| Crystal | Functional | Remark | Log10 of the rate constant in cm³ molecule⁻¹ s⁻¹ (100 °C, high-pressure limit) | Log10 of the rate constant in cm³ molecule⁻¹ s⁻¹ (200 °C, high-pressure limit) | Log10 of the rate constant in cm³ molecule⁻¹ s⁻¹ (300 °C, high-pressure limit) | Log10 of the rate constant in cm³ molecule⁻¹ s⁻¹ (400 °C, high-pressure limit) |
|---|---|---|---|---|---|---|
| the gas-phase protolysis WBr4I + HI → WBr3I2 + HBr | transition-state theory with Eckart tunneling on PW6B95-D3(BJ)//ωB97X-D3(BJ) | the same calculation in ωB97M-V missed its lab check on rates; strong spin-orbit coupling is left out | -15.7 | -15.3 | -15.0 | -14.8 |
| gas-phase insertion reaction of SiF₂ with SiCl(CH₃)₃ giving CH₃SiCl(CH₃)SiF₂CH₃ | transition-state theory with Eckart tunneling on CCSD(T)//ωB97X-D3(BJ) | the same calculation in ωB97M-V missed its lab check on rates; may be far slower at low pressure | -36.6 | -32.0 | -29.0 | -26.8 |